Simulation summary

wurtzite Al0.67Sc0.33N with 4.17% Si on the cation sublattice and 4.17% C on the anion sublattice (zero external stress, single Al30Sc16Si2C2N46 SQS cell, concerted ferroelectric switching via layered hexagonal geometry) was studied in DFT (r2SCAN) (remark: not checked against measurements), where its ΔE_sw (switching barrier) equals 122.5 meV per formula unit, its energy of the switched state referenced to the as-built state, dopants staying on the same sites equals 17.1 meV per formula unit and its P_s = ΔP/2 along the c axis equals 109.7 μC cm⁻².

Within DFT (r2SCAN), a Ga atom (bonded to 4 O; 3.90 Å from the defect) at interstitial H (charge -1; as a hydroxyl; nearest metals In at 2.5 Å, Zn at 2.7 Å, Zn at 2.7 Å, In at 3.6 Å and Ga at 3.6 Å) in underdense amorphous InGaZnO4 of density 4.75 g/cm³ (remark: such values missed their lab check; a learned potential made the glass; metals trap two of the electrons, and in HSE06 such forms are almost never as stable as charge +1; the sign means little, as η is near 1) is found to have a ⁷¹Ga quadrupolar coupling constant C_Q of -20.6 MHz and a η_Q of 0.91.